{"formula": "bare W(110) surface", "case": "WF6 adsorbed, 1.13 nm² surface unit cell", "xc": "transition-state theory on rev-vdW-DF2//r2SCAN+rVV10", "remark": "this method missed its lab check on desorption; a lower, reacted state exists", "Arrhenius activation energy of molecular desorption (250 °C) [eV]": 1.56, "log10 of the rate constant of molecular desorption in s⁻¹ (150 °C)": -1.6, "log10 of the rate constant of molecular desorption in s⁻¹ (250 °C)": 2.0, "log10 of the rate constant of molecular desorption in s⁻¹ (350 °C)": 4.4, "log10 of the rate constant of molecular desorption in s⁻¹ (450 °C)": 6.1}
{"formula": "bare TiN(100)", "case": "MoCl5 adsorbed on a full inhibitor layer of diethyl disulfide (bound by Et2S2 → 2 C2H5S*; 2.8 per nm²), 1.78 nm² cell", "xc": "transition-state theory on rev-vdW-DF2//r2SCAN+rVV10", "remark": "not checked against measurements; its electronic state is in doubt; the adsorbed precursor is ionized, so this holds only at about one per cell; with estimated vibrations", "Arrhenius activation energy of molecular desorption (400 °C) [eV]": 1.02, "log10 of the rate constant of molecular desorption in s⁻¹ (250 °C)": 7.0, "log10 of the rate constant of molecular desorption in s⁻¹ (400 °C)": 9.2, "log10 of the rate constant of molecular desorption in s⁻¹ (550 °C)": 10.6}
{"formula": "Ru(0001), with a full layer of H in fcc hollows", "case": "MoOCl4 adsorbed, 1.01 nm² cell", "xc": "transition-state theory on optB88-vdW//r2SCAN+rVV10", "remark": "not checked against measurements; another reaction may be faster; crowded by its periodic images; the adsorbed molecule is an ion", "Arrhenius activation energy of molecular desorption (250 °C) [eV]": 0.87, "log10 of the rate constant of molecular desorption in s⁻¹ (150 °C)": 6.0, "log10 of the rate constant of molecular desorption in s⁻¹ (250 °C)": 8.0, "log10 of the rate constant of molecular desorption in s⁻¹ (350 °C)": 9.3, "log10 of the rate constant of molecular desorption in s⁻¹ (450 °C)": 10.2}
{"formula": "dried non-crystalline SiO2 featuring exposed, strained Si sites and free OH groups at an areal density of 1.4 nm⁻²", "case": "bis(ethylcyclopentadienyl)ruthenium adsorbed on a full inhibitor layer of aniline (bound by aniline → C6H6N* + H*; 1.4 per nm²), 1.45 nm² surface unit cell", "xc": "transition-state theory on optB88-vdW//r2SCAN+rVV10", "remark": "not checked against measurements; one patch of a glass that a learned potential made; the slab has a lower form; with estimated vibrations", "Arrhenius activation energy of molecular desorption (250 °C) [eV]": 1.11, "log10 of the rate constant of molecular desorption in s⁻¹ (150 °C)": 5.0, "log10 of the rate constant of molecular desorption in s⁻¹ (250 °C)": 7.6, "log10 of the rate constant of molecular desorption in s⁻¹ (350 °C)": 9.3}
{"formula": "amorphous HfO2 film surface with an areal OH density of 6.7/nm²", "case": "tetrakis(dimethylamido)hafnium adsorbed on a full inhibitor layer of (dimethylamino)dimethyl(3,3,3-trifluoropropyl)silane (bound by SiMe2(C2H4CF3)(NMe2) + H* → SiC5H10F3* + C2H7N; 1.7 per nm²), 1.19 nm² surface unit cell", "xc": "transition-state theory on r2SCAN+rVV10", "remark": "not checked against measurements; one patch of a glass that a learned potential made; with estimated vibrations", "Arrhenius activation energy of molecular desorption (250 °C) [eV]": 0.68, "log10 of the prefactor of molecular desorption in s⁻¹ (250 °C)": 19.1, "log10 of the rate constant of molecular desorption in s⁻¹ (150 °C)": 10.9, "log10 of the rate constant of molecular desorption in s⁻¹ (250 °C)": 12.5}
{"formula": "bare c-TaN(100) (distorted)", "case": "pyridine adsorbed, 1.54 nm² surface unit cell", "xc": "transition-state theory on rev-vdW-DF2//r2SCAN+rVV10", "remark": "not checked against measurements; a structure isn't fully relaxed; its electronic state is in doubt; the ideal slab's distortion is peculiar to this cell", "Arrhenius activation energy of molecular desorption (250 °C) [eV]": 2.19, "log10 of the rate constant of molecular desorption in s⁻¹ (150 °C)": -7.5, "log10 of the rate constant of molecular desorption in s⁻¹ (250 °C)": -2.5, "log10 of the rate constant of molecular desorption in s⁻¹ (350 °C)": 0.8, "log10 of the rate constant of molecular desorption in s⁻¹ (450 °C)": 3.2}
{"formula": "bare Cu(111)", "case": "tricarbonyl(trimethylenemethane)ruthenium adsorbed on a full inhibitor layer of 1,2,4-triazole (bound by triazole → C2H2N3* + ½ H2; 5.4 per nm²), less one molecule per cell,, 1.48 nm² cell", "xc": "transition-state theory on r2SCAN+rVV10", "remark": "not checked against measurements; the inhibitors move aside, over an unknown barrier; with estimated vibrations", "Arrhenius activation energy of molecular desorption (250 °C) [eV]": 0.49, "log10 of the prefactor of molecular desorption in s⁻¹ (250 °C)": 17.6, "log10 of the rate constant of molecular desorption in s⁻¹ (150 °C)": 11.7, "log10 of the rate constant of molecular desorption in s⁻¹ (250 °C)": 12.8}
{"formula": "Ge(100)-(2×1), with one H on each dimer atom", "case": "Si2H6 adsorbed, 1.28 nm² cell", "xc": "transition-state theory on optB88-vdW//r2SCAN+rVV10", "remark": "not checked against measurements", "Arrhenius activation energy of molecular desorption (250 °C) [eV]": 0.35, "log10 of the rate constant of molecular desorption in s⁻¹ (150 °C)": 11.3, "log10 of the rate constant of molecular desorption in s⁻¹ (250 °C)": 12.1, "log10 of the rate constant of molecular desorption in s⁻¹ (350 °C)": 12.7, "log10 of the rate constant of molecular desorption in s⁻¹ (450 °C)": 13.0}
{"formula": "amorphous Si3N4 with 4.3 NH2 and 4.3 NH per nm²", "case": "bis(N,N'-diisopropylacetamidinato)cobalt adsorbed, 2.33 nm² cell", "xc": "transition-state theory on HSE06-D3(BJ)//r2SCAN+rVV10", "remark": "not checked against measurements; one patch of a glass that a learned potential made; the slab has a lower form", "Arrhenius activation energy of molecular desorption (250 °C) [eV]": 1.29, "log10 of the rate constant of molecular desorption in s⁻¹ (150 °C)": 4.0, "log10 of the rate constant of molecular desorption in s⁻¹ (250 °C)": 7.0, "log10 of the rate constant of molecular desorption in s⁻¹ (350 °C)": 8.9, "log10 of the rate constant of molecular desorption in s⁻¹ (450 °C)": 10.3}
{"formula": "model native oxide of Mo: a-MoO3, 4.1 OH nm⁻²", "case": "bis(cyclopentadienyl)ruthenium adsorbed, 1.46 nm² surface unit cell", "xc": "transition-state theory on HSE06-D3(BJ)//r2SCAN+rVV10", "remark": "not checked against measurements; a structure isn't fully relaxed; an electron probably moves on adsorption; its electronic state is in doubt; one patch of a glass that a learned potential made; the adsorbed molecule is an ion", "Arrhenius activation energy of molecular desorption (250 °C) [eV]": 1.24, "log10 of the rate constant of molecular desorption in s⁻¹ (150 °C)": 1.0, "log10 of the rate constant of molecular desorption in s⁻¹ (250 °C)": 3.9, "log10 of the rate constant of molecular desorption in s⁻¹ (350 °C)": 5.8, "log10 of the rate constant of molecular desorption in s⁻¹ (450 °C)": 7.1}
{"formula": "amorphous Al2O3 film surface with an areal OH density of 7.2/nm²", "case": "MoO2Cl2 adsorbed on a full inhibitor layer of trimethoxy(phenyl)silane (bound by SiPh(OMe)3 + H* → SiC8H11O2* + CH4O; 1.8 per nm²), less one molecule per cell,, 1.11 nm² surface unit cell", "xc": "transition-state theory on rev-vdW-DF2//r2SCAN+rVV10", "remark": "not checked against measurements; one patch of a glass that a learned potential made; the slab has a lower form; with estimated vibrations", "Arrhenius activation energy of molecular desorption (400 °C) [eV]": 1.08, "log10 of the rate constant of molecular desorption in s⁻¹ (250 °C)": 7.4, "log10 of the rate constant of molecular desorption in s⁻¹ (400 °C)": 9.7, "log10 of the rate constant of molecular desorption in s⁻¹ (550 °C)": 11.2}
{"formula": "OH-terminated disordered RuO2 layer on Ru(0001) at 3.8 OH/nm², modelling native ruthenium oxide", "case": "bis(ethylcyclopentadienyl)ruthenium adsorbed on a full inhibitor layer of acetylacetone (enol) (bound by Hacac + OH* → C5H7O2* + H2O; 2.5 per nm²), less one molecule per cell,, 1.57 nm² surface unit cell", "xc": "transition-state theory on r2SCAN+rVV10", "remark": "not checked against measurements; one patch of a glass that a learned potential made; with estimated vibrations", "Arrhenius activation energy of molecular desorption (250 °C) [eV]": 1.18, "log10 of the prefactor of molecular desorption in s⁻¹ (250 °C)": 18.2, "log10 of the rate constant of molecular desorption in s⁻¹ (150 °C)": 4.2, "log10 of the rate constant of molecular desorption in s⁻¹ (250 °C)": 6.9, "log10 of the rate constant of molecular desorption in s⁻¹ (350 °C)": 8.7}
{"formula": "w-CoO(0001) with a bridging OH density of 5.7 × 10¹⁴ cm⁻² (Co native oxide model)", "case": "tricarbonyl(trimethylenemethane)ruthenium adsorbed on a full inhibitor layer of aniline (bound by aniline + OH* → C6H6N* + H2O; 3.6 per nm²), less one molecule per cell,, 1.40 nm² surface unit cell", "xc": "transition-state theory on optB88-vdW//r2SCAN+rVV10", "remark": "not checked against measurements; this method nearly closes the oxide's gap; with estimated vibrations", "Arrhenius activation energy of molecular desorption (250 °C) [eV]": 0.69, "log10 of the rate constant of molecular desorption in s⁻¹ (150 °C)": 9.3, "log10 of the rate constant of molecular desorption in s⁻¹ (250 °C)": 10.9, "log10 of the rate constant of molecular desorption in s⁻¹ (350 °C)": 12.0}
{"formula": "amorphous InGaZnO4 with 6.9 OH per nm²", "case": "bis(ethylcyclopentadienyl)ruthenium adsorbed on a full inhibitor layer of aniline (bound by aniline + OH* → C6H6N* + H2O; 4.3 per nm²), less one molecule per cell,, 1.16 nm² cell", "xc": "transition-state theory on optB88-vdW//r2SCAN+rVV10", "remark": "not checked against measurements; crowded by its periodic images; one patch of a glass that a learned potential made; the slab has a lower form; with estimated vibrations", "Arrhenius activation energy of molecular desorption (250 °C) [eV]": 1.10, "log10 of the rate constant of molecular desorption in s⁻¹ (150 °C)": 5.1, "log10 of the rate constant of molecular desorption in s⁻¹ (250 °C)": 7.6, "log10 of the rate constant of molecular desorption in s⁻¹ (350 °C)": 9.3}
{"formula": "GaN(0001) with every outermost Ga atom capped, 75% by OH and 25% by H2O", "case": "tetrakis(dimethylamido)hafnium adsorbed, 1.05 nm² surface unit cell", "xc": "transition-state theory on optB88-vdW//r2SCAN+rVV10", "remark": "not checked against measurements; a lower, reacted state exists; the polar slab has an unscreened field; the slab has a lower form", "Arrhenius activation energy of molecular desorption (250 °C) [eV]": 1.08, "log10 of the rate constant of molecular desorption in s⁻¹ (150 °C)": 10.0, "log10 of the rate constant of molecular desorption in s⁻¹ (250 °C)": 12.4}
{"formula": "bare Pt(111) surface", "case": "methoxo(methyl)bis(methylcyclopentadienyl)hafnium adsorbed, 1.07 nm² surface unit cell", "xc": "transition-state theory on r2SCAN+rVV10", "remark": "its electronic state is in doubt", "Arrhenius activation energy of molecular desorption (250 °C) [eV]": 2.04, "log10 of the prefactor of molecular desorption in s⁻¹ (250 °C)": 19.1, "log10 of the rate constant of molecular desorption in s⁻¹ (150 °C)": -5.1, "log10 of the rate constant of molecular desorption in s⁻¹ (250 °C)": -0.5, "log10 of the rate constant of molecular desorption in s⁻¹ (350 °C)": 2.6, "log10 of the rate constant of molecular desorption in s⁻¹ (450 °C)": 4.9}
{"formula": "native oxide of tungsten, modeled as amorphous WO3 with 4.1 OH per nm²", "case": "MoO2Cl2 adsorbed on a full inhibitor layer of trimethoxy(propyl)silane (bound by Si(nPr)(OMe)3 + H* → SiC5H13O2* + CH4O; 2.0 per nm²), 1.46 nm² surface unit cell", "xc": "transition-state theory on r2SCAN+rVV10", "remark": "not checked against measurements; one patch of a glass that a learned potential made; with estimated vibrations", "Arrhenius activation energy of molecular desorption (400 °C) [eV]": 0.68, "log10 of the prefactor of molecular desorption in s⁻¹ (400 °C)": 17.9, "log10 of the rate constant of molecular desorption in s⁻¹ (250 °C)": 11.2, "log10 of the rate constant of molecular desorption in s⁻¹ (400 °C)": 12.7}
{"formula": "bare Mo(110) surface", "case": "MoCl5 adsorbed on a full inhibitor layer of (dimethylamino)dimethyl(3,3,3-trifluoropropyl)silane (bound by SiMe2(C2H4CF3)(NMe2) → SiC7H15NF3* + ½ H2; 2.0 per nm²), less one molecule per cell,, 1.54 nm² surface unit cell", "xc": "transition-state theory on rev-vdW-DF2//r2SCAN+rVV10", "remark": "not checked against measurements; its electronic state is in doubt; with estimated vibrations", "Arrhenius activation energy of molecular desorption (400 °C) [eV]": 6.20, "log10 of the rate constant of molecular desorption in s⁻¹ (250 °C)": -41.7, "log10 of the rate constant of molecular desorption in s⁻¹ (400 °C)": -28.3, "log10 of the rate constant of molecular desorption in s⁻¹ (550 °C)": -19.9}
{"formula": "hydroxylated hexagonal La2O3(0001), with 10.0 OH per nm²", "case": "MoCl5 adsorbed, 1.20 nm² cell", "xc": "transition-state theory on HSE06-D3(BJ)//r2SCAN+rVV10", "remark": "not checked against measurements; includes a rearrangement of the surface; the slab has a lower form; the surface has many forms, and lower ones may exist", "Arrhenius activation energy of molecular desorption (250 °C) [eV]": 4.74, "log10 of the rate constant of molecular desorption in s⁻¹ (150 °C)": -37.6, "log10 of the rate constant of molecular desorption in s⁻¹ (250 °C)": -26.8, "log10 of the rate constant of molecular desorption in s⁻¹ (350 °C)": -19.4, "log10 of the rate constant of molecular desorption in s⁻¹ (450 °C)": -14.2}
{"formula": "pristine Si0.5Ge0.5(100) with tilted dimers in a p(2×2) arrangement", "case": "Si3H8 adsorbed, 1.22 nm² surface unit cell", "xc": "transition-state theory on r2SCAN+rVV10", "remark": "not checked against measurements; one random arrangement of the alloy", "Arrhenius activation energy of molecular desorption (250 °C) [eV]": 0.69, "log10 of the prefactor of molecular desorption in s⁻¹ (250 °C)": 17.1, "log10 of the rate constant of molecular desorption in s⁻¹ (150 °C)": 8.8, "log10 of the rate constant of molecular desorption in s⁻¹ (250 °C)": 10.4, "log10 of the rate constant of molecular desorption in s⁻¹ (350 °C)": 11.4, "log10 of the rate constant of molecular desorption in s⁻¹ (450 °C)": 12.2}